Simulation summary

Formula & Space group & System & Method & Remark & Result \\
\hline
Ba2AgO6I & R-3 & Te substituting for I, 1 in 4 & PBEsol+D3(BJ) & doubtful & total magnetic moment per cell 0.002 μ_B; maximum local spin moment 0.000 μ_B \\
Ag$_2$Cr$_3$TaS$_8$ & P2/m, monoclinic & neutral hydrogen interstitial, 28-atom cell & GGA-PBEsol & not the ground state & total magnetic moment per cell 18.93 μ_B; maximum local spin moment 2.704 μ_B \\
monocalcium aluminate & P2$_1$/m, monoclinic & niobium at the calcium position, 1 in 4 & TASK & - & total magnetic moment per cell 1 μ_B; maximum local spin moment 0.752 μ_B \\
OsClBr3 & Cc & neutral Os vacancy, 30-atom cell & mBEEF & - & total magnetic moment per cell 12 μ_B; maximum local spin moment 1.814 μ_B \\
hexagonal mercuric oxide & - & copper at the mercury position, 1 in 12 & rVV10 & - & total magnetic moment per cell 1 μ_B; maximum local spin moment 0.529 μ_B \\
Rb$_2$ZnTe$_2$ & Ibam, orthorhombic & phosphorus at the tellurium position, 1 in 12 & GGA-PBEsol & - & total magnetic moment per cell 1 μ_B; maximum local spin moment 0.384 μ_B \\
Ag$_2$WSe$_4$ & - & vanadium at the tungsten position in a sheet, 1 in 4 & HSE06 hybrid DFT & doubtful & total magnetic moment per cell 1 μ_B \\
In2Ga3AsSb4 & Cm & neutral Ga vacancy (site 3 of 3), 30-atom cell & optPBE-vdW & doubtful: the moment doesn't fit the electron count, so bands are partly filled on this k-mesh & total magnetic moment per cell 0.556 μ_B; maximum local spin moment 0.057 μ_B \\
CeAgAs$_2$ & P4/nmm, tetragonal & neutral silver on the cerium site, 32-atom cell & BEEF-vdW & - & total magnetic moment per cell 1.018 μ_B; maximum local spin moment 0.337 μ_B \\
CuZn2AlTe4 & I-42m & Sn substituting for Al, 1 in 5 & SOGGA & doubtful: the k-mesh, or the interpolation on it, may be too coarse & total magnetic moment per cell 0.245 μ_B; maximum local spin moment 0.035 μ_B \\
chromium(III) oxychloride & - & nitrogen at the oxygen position in a sheet, 25% N & LDA+U & - & total magnetic moment per cell 11 μ_B; maximum local spin moment 2.811 μ_B \\
delafossite CuAlO2 & R-3m & Fe substituting for Cu, 14.3% Fe & r2SCAN+rVV10 & - & total magnetic moment per cell 3 μ_B; maximum local spin moment 2.811 μ_B \\
LaNiO3 & Imma & Zn substituting for Ni, 1 in 8 & HSE06 hybrid DFT & - & total magnetic moment per cell 6 μ_B; maximum local spin moment 1.548 μ_B \\
YCoC & P4$_2$/mmc, tetragonal & oxygen at the carbon position, 1 in 8 & GGA-PBEsol & doubtful & total magnetic moment per cell 0.000 μ_B \\
BaGdAuSe$_3$ & Cmcm, orthorhombic & neutral selenium vacancy defect (next to 2 Au, 2 Ba and 2 Gd), 36-atom cell & GGA-PBEsol & - & total magnetic moment per cell 42 μ_B; maximum local spin moment 6.931 μ_B \\
Hf$_3$TiS$_5$Se$_3$ & - & neutral selenium vacancy defect (site 1 of 3) in a sheet, 36-atom cell & r2SCAN meta-GGA & doubtful & total magnetic moment per cell 2 μ_B \\